Calculated properties

[GGA-PBEsol] HfSi3O8 [C2/m], N substituting for O (site 2 of 3), 6.25% N: net spin moment of the cell = 0.999 μB, largest spin moment on one atom = 0.489 μB
[BLYP] trigonal Ba₃Hf₂TiO₉ [P3̄m1], neutral v_Ba center (site 2 of 2), calculated in a cell of 30 atoms (remark: doubtful: the moment doesn't fit the electron count, so bands are partly filled on this k-mesh): net spin moment of the cell = 1.878 μB, largest spin moment on one atom = 0.196 μB
[GGA-PBEsol] tetragonal GeSi₃O₈ [P4̄], neutral v_Si center (site 2 of 2), calculated in a cell of 24 atoms: net spin moment of the cell = 4.001 μB, largest spin moment on one atom = 0.697 μB
[LDA] rhombohedral NiO₈ICl [R3], N_O center (site 2 of 4), substituted fraction x = 1/24: net spin moment of the cell = 7 μB, largest spin moment on one atom = 1.548 μB
[GGA-PBEsol] monoclinic SiGe₅N₈ [Pm], neutral v_N center (site 3 of 8), calculated in a cell of 28 atoms (remark: doubtful): net spin moment of the cell = 0.165 μB, largest spin moment on one atom = 0.028 μB
[PBEsol0] trigonal GeSi₅C₆ [P3m1], N_C center (site 6 of 6), substituted fraction x = 1/24 (remark: doubtful): net spin moment of the cell = 0.500 μB, largest spin moment on one atom = 0.007 μB
[PBEsol+U] trigonal GaAlN₂ [P3m1], Mn_Al center (site 2 of 2), 25% Mn doping, +2% biaxial strain in the (0001) plane: net spin moment of the cell = 4 μB, largest spin moment on one atom = 4.017 μB
[PBE+D3] monoclinic In₂Al₃Sb₅ [Cm], Pb_In center (site 1 of 2), substituted fraction x = 1/6 (remark: doubtful): net spin moment of the cell = 0.000 μB, largest spin moment on one atom = 0.000 μB